First-principles data

Compound; Space group; Method; Bulk modulus [GPa]
NaLi5TePo2; Imm2, orthorhombic; PBEsol; 23
ordered Sr0.25Ca0.75Cl2; Pm-3m, cubic; PET-OMat-S (machine-learned potential); 37
BaRh3B2; P6/mmm; HSE06; 193
ordered HfIn0.5Al0.5; I-4m2, tetragonal; PBEsol; 112
CaRhAl4Si2; P4/mmm; r2SCAN; 99
Ag2MgGeTe4; I-4, tetragonal; r2SCAN; 42
SnGeSTe; R3m; MACE-MPA-0 (machine-learned potential); 35
PdAl6Ge2; P-62m; PBEsol; 89